HSE06 (partly with r2SCAN force constants) + T-matrix and Boltzmann transport gives the point defect Cuᵢ in zinc-blende indium arsenide (q = +1, defect density 1×10²⁰ cm⁻³, without phonon-carrier scattering) (remark: the same calculation in r2SCAN missed its lab check on dopants that give free carriers; the defect's scattering is probably a little low; rough, as an atom is too loosely held to be harmonic) a lattice contribution to the thermal conductivity at 200 K of 23.6 W m-1 K-1, a lattice contribution to the thermal conductivity at 400 K of 13.1 W m-1 K-1 and a lattice contribution to the thermal conductivity at 600 K of 8.87 W m-1 K-1. HSE06 gives the point defect Ir_C in diamond (carbon) an emission bandwidth at 300 K for hole capture by a center of charge 0 of 0.41 eV. transition-state theory on optB88-vdW//r2SCAN+rVV10 gives (1,3-cyclohexadiene)(p-cymene)ruthenium adsorbed on Ru(0001) (clean surface) (surface cell area 1.01 nm²) (remark: not checked against measurements; crowded by its periodic images; the adsorbed molecule has a nearly broken bond) an Arrhenius activation energy of molecular desorption at 250 °C of 2.83 eV, a log10(k_des/s⁻¹) for molecular desorption at 150 °C of -14.4, a log10(k_des/s⁻¹) for molecular desorption at 250 °C of -7.9, a log10(k_des/s⁻¹) for molecular desorption at 350 °C of -3.6 and a log10(k_des/s⁻¹) for molecular desorption at 450 °C of -0.4. HSE06 gives interstitial H in non-crystalline Ga-Zn oxide of metal ratio Ga:Zn = 1:5 (sample average) (remark: a learned potential made the glass; not checked against measurements; the RPA puts such levels lower in energy) a position of the (+1/-1) defect level below the bottom of the conduction band (energetically most favourable site for each charge, hydride centres only at -1) of -0.55 eV. LDA on r2SCAN+rVV10 geometries predicts that a 180° domain wall on the (010) plane of Pca2_1 ZrO₂ (tetragonal mode keeps its sign, polar-layer registry shifted by half a unit cell, lattice strain of 0% in a and -3% in b, normal to the polar direction) (remark: not checked against measurements) has a domain wall energy of 369.9 mJ/m² and a coherent domain-wall motion barrier per step, with O kept in its cation tetrahedron of 57.8 mJ/m². optB88-vdW//rev-vdW-DF2 predicts that the reaction Al(CH3)3* + ScCl3* → Al(CH3)3Cl* + ScCl2* on Al/Sc-terminated Al3Sc(111) (remark: this method puts whole depositions too far uphill; an adsorbate has partly split) has a ΔE_rxn (species adsorbed separately) of 1.04 eV. r2SCAN gives Sn on W's site at the top of the slip by 1/2[11-1] on (112) in W (Im-3m) a Bader charge of Sn at the site nearest the fault plane of -0.10 e, a nearest-neighbor distance of Sn on the site nearest the fault plane of 2.75 Å, a tin Bader net charge away from the fault (bulk-like site) of -0.04 e, a shortest bond length of Sn in the bulk-like region away from the fault of 2.808 Å and a defect relaxation volume away from the fault, in the bulk-like region of 3.4 Å³. PBEsol predicts that polar orthorhombic Hf₀.₅Zr₀.₅O₂ (space group 29) with cation-site Er at 6.25% and compensating O vacancies on 1.56% of the O sublattice (0 GPa, Hf₁₅Zr₁₅Er₂O₆₃ quasirandom supercell, single configuration) (remark: not checked against measurements; 4f levels left out) has a theoretical VBM–CBM gap (counting any defect levels) of 3.38 eV. HSE06-D3(BJ)//r2SCAN+rVV10 predicts that the reaction O-Hf(NEtMe)3* + H2O → O-Hf(NEtMe)2(OH)* + HNEtMe (co-reactant's ligand exchange; following O-H* + Hf(NEtMe)4 → O-Hf(NEtMe)3* + HNEtMe; the grafted Hf is bonded to one O and one OH of the surface) on amorphous Ta₂O₅ with a surface OH concentration of 4.7 per nm² (1.27 nm² supercell) (remark: r2SCAN+rVV10 missed its lab check on barriers; a barrierless path may exist; a higher saddle may lie on the way; one patch of a glass that a learned potential made) has an Ea from the adsorbed state of 0.80 eV, a relative energy of the transition state (zero = separated reactants) of -0.05 eV, an Ea,rev (from adsorbed products) of 0.94 eV and an overall activation energy, largest rise from any state to a later one, with desorption included of 0.89 eV. r2SCAN-D4//ωB97X-D3(BJ) gives the pre-reactive complex in the gas-phase reaction of MoCl₅ with C₆H₅OH to give Mo(OC₆H₅)Cl₄ and HCl (doublet; second reactant: a molecular model of a phenolic hydroxyl; surface modeled: an oxidised carbon mask, or a resist) (remark: not checked against measurements) a ΔH(298 K) relative to separated reactants of -47.5 kJ mol⁻¹. ωB97M-V/SMD//B3LYP-D4 gives the TS2 structure for aqueous-phase Ge–Sn scission of Ge(OH)₃-SnH₃ (a molecular model of GeSn) by the OH⁻ anion (3 further explicit waters, etchant at 1 mol/L, associative path; at this point: Ge-Sn breaks) a Ge-Sn WBO (bond to leaving group) of 0.31, an IAO charge on the central Ge atom of 1.64 e and a charge of the departing Sn atom in the intrinsic atomic orbital basis of -0.10 e. r2SCAN predicts that polar orthorhombic ZrO₂ (space group 29) with cation-site Sr at 3.12% and compensating O vacancies on 1.56% of the O sublattice ((001) film with εxx = εyy = +1% in the film plane, one Zr₃₁SrO₆₃ SQS supercell, all polar units switched together via the tetragonal phase) (remark: not checked against measurements; the tetragonal structure is distorted) has an E_reversed − E_initial (dopants fixed in place) of 20.5 meV per formula unit and a half of the polarisation reversal 2P_s along the c-axis of 42.5 μC cm⁻². r2SCAN ΔSCF on r2SCAN+rVV10 geometries gives a C atom (bonded to 3 H and C; one of 3 alike) of intact adsorbed AlEt3 on bare NiAl (110) substrate (θ = 1.08 nm⁻²) (remark: not checked against measurements; the hole is probably overscreened in this small cell; a charge-transfer final state, so the main line may lie higher) a core-level C 1s binding-energy shift (relative to C bonded to 3 H and C in gaseous AlEt3, after adding the adsorbate-free surface's work function) of -1.13 eV and a final-state (screening) part of the C 1s shift (relative to C bonded to 3 H and C in gaseous AlEt3, after adding the adsorbate-free surface's work function) of -1.59 eV. harmonic transition-state theory on rev-vdW-DF2 gives the splitting of Al(CH₃)Cl* into AlCl* and CH₃* on the RuAl(100) surface with aluminum as the outermost layer (remark: this method missed its lab check on barriers) a log₁₀ of the forward rate constant kf (s⁻¹) at 200 °C of 6.0, a log₁₀ of the forward rate constant kf (s⁻¹) at 300 °C of 7.2, a log₁₀ of the forward rate constant kf (s⁻¹) at 400 °C of 8.0 and a log10 of the reverse rate coefficient in s⁻¹ per surface site at 300 °C, for unit coverages of the reacting species of 9.5. r2SCAN-D4//ωB97X-D3(BJ) gives the gas-phase ion-pair formation e⁻ + AcOMe → CH3CO⁺ + OCH3⁻ + e⁻ (parent molecule: methyl acetate) (remark: not checked against measurements) a 0 K thermochemical limit for the reaction of 9.69 eV. HSE06 + Boltzmann transport with a constant mean free path gives beta-ditantalum nitride (DFT-r2SCAN optimised crystal structure) (remark: not checked against measurements) a transverse orbital magnetoresistance Δρ/ρ at Bλ = 100 T nm (averaged over three axes) of 0.35 %, a transverse orbital magnetoresistance Δρ/ρ at Bλ = 1000 T nm (averaged over three axes) of 21 %, a longitudinal orbital magnetoresistance Δρ/ρ at Bℓ = 100 T nm, averaged over three axes of 0.18 % and a longitudinal orbital magnetoresistance Δρ/ρ at Bℓ = 1000 T nm, averaged over three axes of 10 %. ωB97M-V with measured sublimation enthalpies and rev-vdW-DF2's formation energy of the solid predicts that the reaction 1/2 [RhCl(CO)2]2(g) + 4 SiH2Cl2(g) → RhSi(s) + 3 SiHCl3(g) + 2 CO(g) + 5/2 H2(g) (remark: this method missed its lab check) has an enthalpy change of the reaction at 298 K of -2.15 eV. transition-state theory on optB88-vdW//r2SCAN+rVV10 predicts that the reaction O-H* + MoCl5 → O-MoCl4* + HCl at a full inhibitor layer of ethanethiol (bound by EtSH + OH* → C2H5S* + H2O; 4.5 per nm²), less one molecule per cell, on OH-terminated amorphous Al₂O₃ (7.2 OH nm⁻²) (1.11 nm² supercell, gas pressure 10 Pa) (remark: not checked against measurements; one patch of a glass that a learned potential made; the slab has a lower form; with estimated vibrations) has a common logarithm of the net per-site reaction rate in s⁻¹ at 250 °C, competition from other reactions ignored of 4.1, a common logarithm of the net per-site reaction rate in s⁻¹ at 400 °C, competition from other reactions ignored of 3.8 and a common logarithm of the net per-site reaction rate in s⁻¹ at 550 °C, competition from other reactions ignored of 3.1. transition-state theory on optB88-vdW//r2SCAN+rVV10 gives the reaction O-H* + HfCl4 → O-HfCl3* + HCl at a full inhibitor layer of 2,2,6,6-tetramethyl-3,5-heptanedione (enol) (bound by Hthd + OH* → C11H19O2* + H2O; 1.4 per nm²) on amorphous SiO2 with 4.1 OH per nm² (1.45 nm² cell, gas at 10 Pa) (remark: not checked against measurements; a higher saddle may lie on the way; an unconfirmed saddle; one patch of a glass that a learned potential made; the reference layer relaxed to a lower form; the slab has a lower form; with estimated vibrations) an Arrhenius activation energy for reaction from the adsorbed state (250 °C) of 0.69 eV, a lg(k/s⁻¹) for the reaction starting from the adsorbed state, 250 °C of 6.4, a log10 of the backward rate constant (s⁻¹) at 250 °C of 10.4 and a base-10 logarithm of the reactive sticking coefficient, 250 °C of -1.3. HSE06-D3(BJ)//r2SCAN+rVV10 predicts that the reaction Hf* + 4 F* + 4 SiI4(g) → Hf vacancy + HfI4(g) + 4 SiFI3(g) at a top Hf atom (originally bonded to 5 F and 1 O) on amorphous HfO₂ with 6.7 F/nm² (1.19 nm² supercell) (remark: r2SCAN+rVV10 missed its lab check on which materials etch; one patch of a glass that a learned potential made; the surface is metastable, as it has a lower form) has a net reaction energy per atom removed of 3.31 eV. r2SCAN ΔSCF gives a Zn atom (with a share of the trapped electrons; neighbours O at 1.89, 2.01 and 2.03 Å; nearest metal In at 2.64 Å; 3.81 Å from the defect) at interstitial H (charge -1; as a hydroxyl; nearest metals Ga at 2.4 Å, Ga at 2.5 Å, In at 2.6 Å, Zn at 3.0 Å and In at 3.1 Å) in amorphous In-Ga-Zn oxide (In:Ga:Zn = 5:1:3) (remark: not checked against measurements; a learned potential made the glass; it may ionize in a larger cell; metals trap two of the electrons, and in HSE06 such forms are almost never as stable as charge +1; includes a lasting rearrangement of the glass; without the cell's charged background, about 0.2 eV higher per unit of positive charge) a core-electron binding energy shift ΔCEBE of Zn 2p from the Zn mean in the defect-free film of -0.08 eV. PBE0-D3(BJ) gives the gas-phase reaction AlCl2(NHEt) → AlCl2(NH2) + C2H4 an absolute value of the TS imaginary frequency of 829 cm-1, a TS C-H bond distance (cleaving bond) of 1.810 Å, a TS N-C bond distance (cleaving bond) of 1.607 Å and a forming N-H bond length in the transition state of 1.116 Å. r2SCAN+rVV10 predicts that polar Pca2₁ ZrO₂ with cation-site fractions of 6.25% Sc and 3.12% Mo (0 GPa, Zr₂₉Sc₂MoO₆₄ quasirandom supercell, single configuration) has a volume per cation site of 33.75 Å³ and an average polar distortion amplitude per anion, measured from the fluorite positions of 0.281 Å. transition-state theory on optB88-vdW//r2SCAN+rVV10 predicts that the reaction C6H4N3* + H2 → benzotriazole + H* at a full inhibitor layer of benzotriazole (bound by benzotriazole → C6H4N3* + ½ H2; 4.7 per nm²) on Cu(111) (clean surface) (1.48 nm² supercell, gas pressure 10 Pa) (remark: r2SCAN+rVV10 missed its lab check on layers' densities and losses; other bonds change too) has a common logarithm of the net per-site reaction rate in s⁻¹ at 150 °C, competition from other reactions ignored of -5.9, a common logarithm of the net per-site reaction rate in s⁻¹ at 250 °C, competition from other reactions ignored of -3.7, a common logarithm of the net per-site reaction rate in s⁻¹ at 350 °C, competition from other reactions ignored of -2.6 and a common logarithm of the net per-site reaction rate in s⁻¹ at 450 °C, competition from other reactions ignored of -1.9. r2SCAN+rVV10 predicts that Si(110) with top-site H termination (one H per top Si atom) and 2.4 F per nm² substituted for H (1.25 nm² supercell) (remark: from a provisional projection) has a pre-modification mean ICOHP of the Si-Si back bonds that survive, at surface Si that becomes bonded to 1 added F of -5.56 eV and a post-modification mean ICOHP of surviving Si-Si back bonds at surface Si bonded to 1 added F of -5.70 eV. r2SCAN + defect scattering theory gives V vacancy in Al3V (I4/mmm) (D022 structure) (remark: not checked against measurements; only the initial slope, as a whole at.% may add far less) a direction-averaged residual resistivity per atomic percent in the dilute limit of 131 μΩ cm per at.%, a dρ_0,a/dc (c → 0) of 141 μΩ cm per at.% and a c-axis residual resistivity per atomic percent in the dilute limit of 113 μΩ cm per at.%. r2SCAN-D4//PBE0-D3(BJ) predicts that the gas-phase reaction WF5Cl → WF4Cl + F has an enthalpy of bond dissociation at 298 K of 486.6 kJ mol⁻¹. HSE06 ΔSCF on r2SCAN+rVV10 geometries predicts that a Cl atom (in Cl5Si2; bonded to Si; one of 5 alike) of reacted Si2Cl6 (split into Cl5Si2 (on O) and Cl (on Ga)) on amorphous InGaZnO4 with 6.9 OH per nm² (coverage 0.86 per nm²) (remark: its lab check passed, but had no case like this; one small patch, and a learned potential made the glass; the surface is metastable, as it has a lower form; other products may be lower) has a BE(Cl 2p3/2) relative to E_vac of the surface prior to adsorption (single-line experimental calibration) of 205.08 eV. scalar-relativistic Hartree-Fock gives a pair of neutral Zn and Hg atoms in vacuum (lowest-energy state found, zero impact parameter, as a function of c.m. collision energy) (remark: not checked against measurements) an apsis of the collision at 1000 eV of 0.671 Å and an apsis of the collision at 3000 eV of 0.4952 Å. LC-ωPBE-D3(BJ)/SMD//B3LYP-D4 gives the aqueous-phase oxidation of SiH₂(OH)-SiH(SiH₃)₂ (a model cluster for silicon) by HO₂⁻ at the Si-Si bond (3 more waters included explicitly, 1 mol dm⁻³ etchant, oxidation proceeds stepwise) (remark: this method missed its lab check) an effective activation Gibbs energy at 25 °C (maximum rise above the lowest preceding minimum, reactants included) of 41.2 kJ mol⁻¹ and a log10 of the reaction rate per bond in 1/s from the Eyring equation at 25 °C with 1 M etchant of 5.6. RPBE on rescaled r2SCAN geometries predicts that a freestanding 2.9 nm thick membrane with (110) surface orientation, made of molybdenum (Mo) (No. 229) (13-atomic-layer slab, ordered N adsorption on the top side at a coverage of 7.1 × 10¹⁴ atoms/cm²) (remark: not checked against measurements) has an adsorption energy per N atom relative to ½ N₂ (negative = bound, no ZPE) of -1.23 eV. r2SCAN gives SrZn₁₁ (No. 141) (DFT-r2SCAN optimised crystal structure) a ρ₀λ product along a (constant mean free path approximation) of 22.9 ×10⁻¹⁶ Ω m², a ρλ along the c axis at constant λ of 27.0 ×10⁻¹⁶ Ω m² and a resistivity × mean free path (constant MFP, based on direction-averaged conductivity) of 24.1 ×10⁻¹⁶ Ω m².